DFT results

BiSbTe₃ (space group P2/m, No. 10), substitutional Fe impurity at the Bi site, alloy with an ordered atomic arrangement | DD-RSH-CAM (remark: this charge state isn't settled) | shortest Fe–Te bond length, q = -1 2.89 Å | distance of the Fe atom from the lattice site, charge -1 0.13 Å
oxygen interstitial near the heterointerface of an amorphous Al₂O₃ film on amorphous SiO₂, amorphous Al₂O₃ layer, 5.5 Å away from interface 2, bonded to 1 oxygen when the charge is +2 and to 2 aluminum when it is -2 | HSE06 (remark: one site in one model) | total spin magnetisation in charge state 0 0.00 μ_B | shortest interatomic distance from the O atom to a bonded neighbor, O, charge state 0 1.452 Å | intrinsic atomic orbital (IAO) partial charge of O in charge state 0 -0.47 e